{"formula": "trigonal BrPTe", "sg": "P3m1", "xc": "rev-vdW-DF2", "E_f [eV per atom]": -0.20}
{"formula": "NaScPb2O6", "sg": "R3", "xc": "LDA", "remark": "doubtful", "one-third of the trace of the high-frequency dielectric tensor": 6.279, "directionally averaged long-wavelength refractive index": 2.506}
{"formula": "Au2GeSe3", "sg": "Imm2", "xc": "PBEsol", "E_f [eV per atom]": -0.02}
{"formula": "BaSr2Ca3Si2Cl4", "sg": "C2", "xc": "PBEsol", "remark": "doubtful: it relaxed to a cell whose proportions differ from the given one's by over 8%", "transverse wave speed c_T in a polycrystalline solid [km s⁻¹]": 2.278, "Debye temperature (elastic) [K]": 246.3}
{"formula": "cubic Co₃Ni", "sg": "Pm3̄m", "case": "at a pressure of 3 GPa", "xc": "r²SCAN+SOC", "net spin moment [μB per atom]": 1.55}
{"formula": "triclinic O₈V₂Zn₃", "sg": "P1̄", "case": "at a pressure of 5 GPa", "xc": "Hartree-Fock", "minimum optical phonon frequency ω_min at the Γ point (imaginary modes negative) [cm^-1]": 61.55}
{"formula": "tetragonal Cs₃Na₄RbSe₂Te₂", "sg": "I4mm", "xc": "r²SCAN", "one-third of the trace of the high-frequency dielectric tensor": 3.823, "directionally averaged long-wavelength refractive index": 1.955, "Δn (n_e − n_o)": -0.010}
{"formula": "rhombohedral AuInS₂", "sg": "R3̄m", "case": "under uniaxial strain of -1% in the [0001] direction", "xc": "HSE06", "theoretical band gap E_g [eV]": 1.89}
{"formula": "orthorhombic AsNiSe", "sg": "Pmn2₁", "xc": "PBEsol", "E_f [eV per atom]": -0.34}
{"formula": "tetragonal CuIn₃S₂Sb₂", "sg": "P4̄m2", "xc": "PBEsol+D3(BJ)", "E_f [eV per atom]": -0.20}
{"formula": "tetragonal HgMgS₂", "sg": "P4̄m2", "xc": "revM06", "theoretical E_g (direct) [eV]": 3.573}
{"formula": "orthorhombic GeZn₃Zr₂", "sg": "Pmm2", "xc": "PBEsol", "E_f [eV per atom]": -0.44}
{"formula": "tetragonal Bi₄HgSn₂Zn", "sg": "I4̄", "xc": "HSE06", "average volume per atom [Å³/atom]": 36.5}
{"formula": "hexagonal AlC₂TaTi₂", "sg": "P6₃mc", "xc": "r²SCAN", "resistivity ρ at 300 K [uOhm cm]": 30.1}
{"formula": "VSiSb", "sg": "P4/nmm", "xc": "PET-MAD-S 1.6 (machine-learned potential)", "elastic constant C44 [GPa]": 115.2, "Poisson's ratio (Voigt–Reuss–Hill average)": 0.200, "polycrystalline longitudinal sound velocity [km s⁻¹]": 6.371, "transverse wave speed c_T in a polycrystalline solid [km s⁻¹]": 3.900, "Debye temperature (elastic) [K]": 504.8}
{"formula": "YLuO3", "sg": "R32", "xc": "PBEsol", "minimum optical phonon frequency ω_min at the Γ point (imaginary modes negative) [cm^-1]": 131.4, "one-third of the trace of the high-frequency dielectric tensor": 4.285, "orientation-averaged phonon thermal conductivity at 300 K [W/m·K]": 9.829, "phonon thermal conductivity perpendicular to the c-axis at 300 K [W/m·K]": 10.08, "κ_ph ∥ c at 300 K [W/m·K]": 9.331, "average κ_L at 300 K (isotopically pure) [W/m·K]": 9.831}
{"formula": "AlB4N5", "sg": "I-4m2", "xc": "PBEsol", "Debye temperature (elastic) [K]": 1530}
{"formula": "tetragonal AgHfPd₂", "sg": "P4/mmm", "xc": "r²SCAN", "electronic DOS in a window of about ±0.2 eV centered on the Fermi energy [states/eV per atom]": 0.301, "average electron speed at the Fermi level [10⁵ m/s]": 7.044, "isotropically averaged Drude plasma energy [eV]": 4.937, "in-plane Drude plasma frequency [eV]": 5.142, "intraband plasma frequency ω_p (E ∥ c) [eV]": 4.498, "orientation-averaged ρλ product [10⁻¹⁶ Ω m²]": 14.59}
{"formula": "BaSrSn", "sg": "F-43m", "xc": "AM05", "minimum optical phonon frequency ω_min at the Γ point (imaginary modes negative) [cm^-1]": 98.24}
{"formula": "Rb2Pt", "sg": "Fm-3m", "xc": "MACE-MPA-0+D3(BJ) (machine-learned potential)", "polycrystalline longitudinal sound velocity [km s⁻¹]": 1.860, "transverse wave speed c_T in a polycrystalline solid [km s⁻¹]": 0.974, "Debye temperature (elastic) [K]": 93.50}
{"formula": "La6SnSiC2", "sg": "Fm-3m", "xc": "r²SCAN", "average volume per atom [Å³/atom]": 27.8}
{"formula": "tetragonal AuLi₂NaO", "sg": "P4/mmm", "xc": "PBEsol", "Debye temperature (elastic) [K]": 293.1}
{"formula": "trigonal N₄NbRuW₂", "sg": "P3m1", "xc": "HSE12s", "electronic DOS in a window of about ±0.2 eV centered on the Fermi energy [states/eV per atom]": 0.409}
{"formula": "tetragonal ClHIn", "sg": "I4/mmm", "xc": "HSE06", "remark": "doubtful: two programs disagree under PBEsol", "average volume per atom [Å³/atom]": 30.7}
{"formula": "triclinic Hf₂Nb₅S₁₂Ta", "sg": "P1", "xc": "PBEsol", "remark": "doubtful", "direction-averaged hole mass m_h (harmonic mean) [m0]": 2.336}
{"formula": "LaPd2As2", "sg": "I4/mmm", "case": "on the lattice of CaPd2As2", "xc": "r²SCAN", "electronic DOS in a window of about ±0.2 eV centered on the Fermi energy [states/eV per atom]": 0.296}
{"formula": "V2Cu2C", "sg": "R-3m", "case": "on the lattice of V2Pd2C", "xc": "HSE06", "electronic DOS in a window of about ±0.2 eV centered on the Fermi energy [states/eV per atom]": 0.579}
{"formula": "Cd5AuAg2", "sg": "Immm", "xc": "r²SCAN", "remark": "doubtful: two programs disagree under PBEsol", "average nearest-neighbor distance ⟨d_NN⟩ [Å]": 2.960, "Au–neighbour distance averaged over the 12 closest atoms [Å]": 3.014}
{"formula": "CaPb2TeO6", "sg": "C2/m", "xc": "r²SCAN", "minimum optical phonon frequency ω_min at the Γ point (imaginary modes negative) [cm^-1]": 12.11}
{"formula": "triclinic BeBr₅CsMg", "sg": "P1", "xc": "DD-RSH-CAM", "theoretical E_g (direct) [eV]": 7.569}
{"formula": "rhombohedral Al₅AsSb₄", "sg": "R3m", "case": "under uniaxial strain of +1% in the [11̄00] direction", "xc": "PBEsol", "ΔE vs. the undeformed cell [meV per atom]": 0.697, "applied uniaxial stress (σ > 0 for tension) [GPa]": 0.803}
{"formula": "Al2CTe", "sg": "I-42d", "xc": "GW (G0W0@HSE06)", "theoretical band gap E_g [eV]": 1.54}